DFT results

diamond cubic Si (space group Fd-3m), Cd on Si's site, net spin 2 μB at charge 0 and 1 μB at charge -1 | DD-r²SCAN (remark: the spin is unsure; such values missed their lab check) | emission bandwidth at 0 K for hole capture by a center of charge -1: 0.09 eV
Sr/Ta co-doped tetragonal ZrO2 (P42/nmc) with 6.25% Sr and 12.5% Ta on the cation sites, no applied stress, one SQS realization with cell contents Zr26Ta4Sr2O64 | HSE06 on r²SCAN+rVV10 geometries (remark: not checked against measurements; the tetragonal cell is distorted, and is tetragonal only on average) | calculated E_g (counting any defect levels): 5.38 eV
initially bare Si0.5Ge0.5(100)-p(2×2) with buckled dimers after adsorption of 9.8 O per nm², lateral cell area of 1.23 nm² | RPBE//r²SCAN+rVV10 (remark: a rebuilt layer, which a real surface needn't reach; one random arrangement of the alloy; r2SCAN+rVV10 missed its lab check on level shifts) | ΔE_vac vs. the unmodified surface (referenced to the potential deep in the slab): -0.57 eV
amorphous In-Ga oxide (In:Ga = 3:1), nearest metal to an H on metal at an O vacancy holding one H (charge +1) | r²SCAN ΔSCF (remark: not checked against measurements; a learned potential made the glass; without the cell's charged background, about 0.2 eV higher per unit of positive charge; some sites include a lasting rearrangement of the glass) | mean In 3d core-level binding-energy shift over 14 In sites (relative to the In mean in the defect-free film): 0.14 eV | lowest In 3d chemical shift from the mean indium binding energy in the defect-free film (14 sites where the atom is indium): -0.14 eV | E_b(In 3d, highest of 14 In sites) − E_b(In 3d, defect-free film mean): 0.40 eV | In 3d core-level binding energy shift relative to the In average in the defect-free film, averaged over the 3 sites bonded to 4 O and 1 H: 0.23 eV | In 3d core-level binding energy shift relative to the In average in the defect-free film, averaged over the 10 sites bonded to 5 O and 1 H: 0.09 eV
hafnium(IV) silicate (space group I41/amd, No. 141), complex of a fluorine atom occupying an oxygen lattice site and an aluminum atom occupying a silicon lattice site (F_O–Al_Si), charge -1, spin 1/2, about Cs symmetry, nucleus: Si with 4 O at 1.60 to 1.63 Å, 3.64 Å from the atom with the most spin, mean of 2 alike | PBEsol on HSE06 geometries (remark: this charge is never the stable one; the isotropic part lacks core polarization) | isotropic ²⁹Si hyperfine parameter A_iso: -1.26 MHz | anisotropic ²⁹Si hyperfine constant b (A∥ = a + 2b): -1.17 MHz
WSi2(112) surface reaction CH3C(CH3)CH3* → CH3C(CH2)CH3* + H* (tetragonal structure, Si-terminated slab, 14.5 at./nm² of preadsorbed Si), simulation cell of 1.24 nm² in the surface plane | rev-vdW-DF2 (remark: not checked against measurements; the surface itself rearranges; the layer rearranges into a lower form than its reference; an adsorbed state may be short-lived; the search may have missed a lower arrangement of the layer) | reaction energy at infinite separation of the adsorbed species: -0.58 eV
cubic boron nitride, potassium at an interstitial site (K_i) | DD-RSH-CAM (remark: this charge state isn't settled) | r_min(K–B), charge state q = -1: 1.81 Å
a-In-Ga-O (cation ratio In:Ga = 1:5), O atom (neighbours Ga at 1.84 Å (which has 4 O), Ga at 1.84 Å (4 O), Ga at 2.08 Å (5 O)), undefected host, quenched structure no. 8, broadening width 1 eV, energies corrected to reproduce the experimental peak in ZnO | r²SCAN with a full core hole (remark: not checked against measurements; a learned potential made the glass) | O K-edge XAS peak cross-section (1st of 3 peaks): 1.23 Mb | O K-edge XAS peak cross-section (peak 2 of 3): 0.86 Mb | oxygen K-edge X-ray absorption cross section at peak 3 of 3: 0.44 Mb
amorphous indium gallium zinc oxide with an atomic ratio of In:Ga:Zn = 2:1:3, O atom (neighbours Zn at 1.90 Å (which has 4 O), Zn at 1.92 Å (5 O), In at 2.17 Å (6 O), Zn at 2.50 Å (5 O)), undefected host, quenched structure no. 1, broadening width 1 eV, energies corrected to reproduce the experimental peak in ZnO | LAK with a full core hole on r²SCAN geometries (remark: such values missed their lab check; a learned potential made the glass) | oxygen K-edge XAS onset (0.25 Mb cross-section threshold): 531.29 eV | E_centroid (O K-edge XAS, 528–548 eV): 538.73 eV | O K-edge XANES peak energy (peak 1 of 3): 534.6 eV | E_peak (O K-edge XAS, 2nd of 3 peaks): 538.7 eV | energy of the 3rd of 3 absorption maxima at the oxygen K edge: 545.3 eV
iridium (space group Fm-3m, No. 225), cleavage fracture along a (111) sheet of H_i defects, Γ_H = 15.63 nm⁻² (1 per primitive 2D cell), cell charge q = 0, cleaved between atomic planes spaced by 2.22 Å | RPBE on rescaled r²SCAN geometries (remark: not checked against measurements) | relaxed cleavage energy (sum over both faces): 0.816 J/m^2
clean TiN(100) surface, C atom (bonded to 2 H, N and C; C-N 1.48 Å, C-C 1.52 Å; one of 3 alike) of intact adsorbed Hf(NEtMe)4, surface coverage 0.56 nm⁻² | r²SCAN+rVV10 | length of the C–H bond: 1.10 Å | Δz above the uppermost heavy atom of the adsorbate-free surface: 2.7 Å
adsorbed platinum cluster of 6 atoms on single-layer MoTe2, lowest-energy structure found, unreacted with the surface | rev-vdW-DF2 (remark: the same calculation in r2SCAN+rVV10 missed its lab check; rests on an intact structure that is metastable against reacting with the surface) | per-atom dissociation energy of the supported cluster into isolated adatoms: 0.63 eV | adatom detachment energy (one atom, final state an isolated adatom): 0.88 eV | energy per atom relative to the bulk metal: 1.76 eV | fragmentation energy, N → 4 + 2 atoms, both fragments adsorbed: 1.60 eV | fragmentation energy, N → 3 + 3 atoms, both fragments adsorbed: 2.05 eV
rutile tin(IV) oxide (space group P42/mnm, No. 136), sulfur atom occupying an oxygen lattice site (S_O), overall spin moment 0 μB when the defect charge is +6, 1 μB when it is +5, metastable arrangement when it is +5 | DD-r²SCAN (remark: it has rearranged away from the named sites; one charge is never the lowest (negative U); the same atoms are lower as another defect; an unsure charge correction; one vibration describes it poorly; such barriers missed their lab check, and real ones can be far lower) | classical h⁺ capture barrier (CCD curve crossing, q_initial = +5): 0.10 eV
HNMe2 adsorbed on GaAs(100)-(2×2), ending in As-S pairs, coverage 0.78 per nm², intact | r²SCAN+rVV10 | shortest bond length between an N atom of the adsorbate and an As atom of the surface: 2.17 Å | shortest H···S hydrogen-bond distance (adsorbate N-H donor): 2.67 Å | largest Δr(C–N) upon adsorption: 0.021 Å | largest Δr(C–H) upon adsorption: -0.011 Å
a-Al2O3 on a-InGaZn4O7, O atom (bonded to 2 Al at 1.81 to 1.92 Å and 2 Zn at 1.98 to 2.17 Å; 3.4 Å from the defect's centre; at the interface) at N on O's site with added H (charge 0; 1.7 Å into the amorphous InGaZn4O7 from the interface) in a stack | HSE06 (remark: one small model of the interface) | net charge on O from ground-state IAO population analysis: -1.07 e
Sn replacing Al at the coincident-site interface formed by Al-terminated θ-CuAl2(001) and TiN(001), 1 solute per 0.72 nm², 1:4 surface unit cell match, twist angle 0°, TiN strain 0.3% and 0.3% | r²SCAN (remark: not checked against measurements; an idealized interface, with no sites tried inside the TiN) | surface segregation energy of a substitutional solute from bulk CuAl2 onto the CuAl2 fracture surface (< 0 when bound): -0.84 eV
a-HfO2 on a-In3GaZn2O8, Hf atom (bonded to 7 O at 2.05 to 2.52 Å; 4.7 Å from the defect's centre; 0.7 Å into the amorphous HfO2 from the interface) at an O vacancy with added H (charge +3; 1.1 Å into the amorphous In3GaZn2O8 from the interface) in a stack | r²SCAN ΔSCF on HSE06 geometries (remark: atoms' shifts narrowly missed their lab check; one small model of the interface; includes a wider rearrangement of the stack; atoms move off their sites; the passivant doesn't stay bonded at the defect; the frozen core made Hf's shifts 21% too large in test molecules) | Hf 4f core-level shift with respect to the mean binding energy in the interior of a-HfO2 without the defect: 0.75 eV
a-HfO2 on a-In2O3, O atom (bonded to 1 H at 0.97 Å and 2 In at 2.08 to 2.19 Å; bonded to the added H; 3.2 Å into the amorphous In2O3 from the interface) at an In vacancy with added 3 H (charge +2; 3.5 Å into the amorphous In2O3 from the interface) in a stack | PBEsol ΔSCF on HSE06 geometries (remark: atoms' shifts narrowly missed their lab check; one small model of the interface; includes a wider rearrangement of the stack) | O 1s core-level shift with respect to the mean binding energy in the interior of a-In2O3 without the defect: 1.10 eV | ΔE_init(O 1s) relative to the mean binding energy inside defect-free a-In2O3: 0.19 eV | total minus initial-state O 1s BE shift, both measured from the mean line inside the amorphous In2O3 with the defect absent: 0.91 eV
single Al adatom at a close-packed step on the W(110) surface | transition-state theory on PBEsol with r²SCAN+rVV10's prefactor (remark: the same calculation in r2SCAN+rVV10 missed its lab check on barriers) | intralayer hop rate per path on the terrace, 25 °C: 910 s⁻¹ | intralayer hop rate per path on the terrace, 100 °C: 82000 s⁻¹ | intralayer hop rate per path on the terrace, 250 °C: 1.4e+07 s⁻¹ | intralayer hop rate per path on the terrace, 400 °C: 2.4e+08 s⁻¹
a-Ga-Zn-O (cation ratio Ga:Zn = 5:1), O atom (bonded to 1 Ga and 2 Zn; 2.79 Å from the defect) at an O vacancy holding one H (charge -1; as H on metal; the missing O was bonded to 3 Ga; nearest metals Ga at 1.6 Å, Ga at 2.1 Å, Ga at 2.2 Å, Zn at 3.2 Å and Ga at 3.6 Å) | r²SCAN (remark: such values missed their lab check; a learned potential made the glass; metals trap two of the electrons) | C_Q (e²qQ/h) of ¹⁷O: 4.91 MHz | η_Q: 0.56
an O vacancy near the interface of SiO2 on Si3N4 (model 2), 1.3 Å into the amorphous SiO2 from interface 1, at a site bonded to 2 Si | HSE06 (remark: one site in one model; includes a wider rearrangement of the stack; this method missed its lab check) | E_t − E_v (0/-1), a-Si3N4: 3.30 eV | depth of the (0/-1) defect level below the conduction band edge of amorphous Si3N4: 1.14 eV | E_t − E_v (0/-1), a-SiO2: 6.04 eV | depth of the (0/-1) defect level below the conduction band edge of amorphous SiO2: 1.44 eV | E_t − E_v (-1/-2), a-Si3N4: 3.78 eV | depth of the (-1/-2) defect level below the conduction band edge of amorphous Si3N4: 0.66 eV
aluminium arsenide (space group F-43m, No. 216), Mn substituting for Al at the As core of the full 60° dislocation, Burgers vector 1/2⟨110⟩, line along ⟨110⟩, glide plane (111), core structure: glide set, with a 5/7 ring and a single period, one defect per 16.1 Å of line | r²SCAN (remark: this method missed its lab check in Si; includes the potential of a charged line, which depends on the cell) | defect–dislocation binding energy at midgap E_F, q = +1 at the core and q = -1 in the bulk, positive for attraction: 0.30 eV | binding energy to the dislocation in charge state +1 (positive = attractive): 1.68 eV | binding energy to the dislocation in charge state -1 (positive = attractive): 0.42 eV
pristine Rh(111), ordered monolayer of the phosphonic acid C11H23O3P (R-PO(OH)2 → RPO3H* + ½ H2, R = undec-10-enyl), areal density 4.6 nm⁻², 2-molecule supercell | optB88-vdW on rev-vdW-DF2 geometries (remark: this kind of calculation missed its lab check; such changes were mostly too negative; noisy by about 0.05 eV) | work function change upon coating: -1.50 eV
reaction Pt(MeCp)(CH3)3(g) + 10 H2(g) → Pt(s) + 9 CH4(g) | ωB97M(2) with measured sublimation enthalpies (remark: the same calculation in ωB97M-V missed its lab check) | enthalpy change of the reaction at 298 K: -9.10 eV
cubic yttrium sesquioxide (space group Ia-3, No. 206), cobalt atom occupying an yttrium lattice site (Co_Y), charge -2, spin 1, on the Y site with 6 O at a mean 2.28 Å, about C1 symmetry, nucleus: O with 4 Y at 2.24 to 2.30 Å, 3.74 Å from the atom with the most spin | HSE06 | integrated p spin density inside the atomic PAW sphere: -0.006 electrons
low-density non-crystalline InGaZnO4 (mass density 5.53 g/cm³), O atom (neighbours Ga at 1.80 Å (which has 4 O), In at 2.13 Å (5 O), In at 2.20 Å (5 O); 2.74 Å from the defect) at an O vacancy (charge 0; the missing O was bonded to 2 In and 2 Ga; nearest metals Ga at 1.8 Å, In at 1.9 Å, Ga at 2.4 Å, In at 2.6 Å and Ga at 3.4 Å), broadening = 1 eV, energy calibrated to expt. ZnO peak | LAK with a full core hole on r²SCAN geometries (remark: not checked against measurements; a learned potential made the glass) | O K-edge XAS peak cross-section (1st of 3 peaks): 1.17 Mb | O K-edge XAS peak cross-section (peak 2 of 3): 0.97 Mb | oxygen K-edge X-ray absorption cross section at peak 3 of 3: 0.40 Mb
alpha-aluminum(III) oxide (space group R-3c, No. 167), complex of an aluminum-site vacancy and a zinc atom occupying an aluminum lattice site (V_Al–Zn_Al), charge -2, spin 1, about C1 symmetry, nucleus: Al with 6 O at 1.80 to 2.06 Å, 1.87 Å from the atom with the most spin | PBEsol on HSE06 geometries | ²⁷Al C_Q: 1.34 MHz | site spin magnetisation (Voronoi-cell integration): -0.003 electrons
the reaction CH3* → CH2* + H* on Si-terminated C54-TiSi2(111) precovered with 10.3 CH3 per nm², 1.36 nm² cell | optB88-vdW//rev-vdW-DF2 (remark: the same calculation in rev-vdW-DF2 missed its lab check on clean surfaces' barriers; the layer has a lower arrangement that the search missed; the surface itself rearranges; counts from the reactant's rearranged layer; may include a further rebuilding of the surface) | coverage-induced shift of the transition-state energy from its clean-surface value, both relative to the gas phase: 0.83 eV
titanium diboride (space group P6/mmm, No. 191), bismuth diffusion by exchange with a vacancy, on the Ti sublattice, in a pair with one Ti vacancy | PBEsol on r²SCAN geometries (remark: not checked against measurements; an upper bound; activation energies built on it missed their lab check) | activation energy for migration within the (001) plane: 5.74 eV | upper bound on the barrier to 3D long-range migration, E_m: 8.88 eV | highest transition-state energy among the impurity hops, referenced to the ground-state impurity–vacancy complex: 1.00 eV
4H-SiC(0001) passivated with one OH group per surface silicon, band of the symmetric Mo-O stretch of O bonded to Mo (one mode per cell) at the reacting site after the step O-H* + MoO2Cl2 → O-MoO2Cl* + HCl, lateral cell size 1.0 nm² | PBEsol (remark: an idealized termination; the product may have lower forms) | average length of the stretching bonds: 1.691 Å
isolated Zn adatom at the A-type step (square microfacet) of Pd(111) | transition-state theory on RPBE with PBEsol's prefactor (remark: the same calculation in r2SCAN+rVV10 missed its lab check on barriers; the slab's magnetism may be an artefact; the prefactor is assumed, and may be tenfold off) | push-out rate per path for descending the step at 25 °C: 2.1e+06 s⁻¹ | push-out rate per path for descending the step at 100 °C: 3.4e+07 s⁻¹ | push-out rate per path for descending the step at 250 °C: 8.1e+08 s⁻¹ | push-out rate per path for descending the step at 400 °C: 4.7e+09 s⁻¹
hexagonal La2O3 (space group P-3m1), Fe on La's site, charge +2, spin 7/2, about Cs symmetry, nucleus: La with 7 O at 2.34 to 2.72 Å, 3.41 Å from the atom with the most spin, mean of 2 alike | PBEsol on HSE06 geometries (remark: not a gapped ground state in this method) | site spin magnetisation (Voronoi-cell integration): 0.006 electrons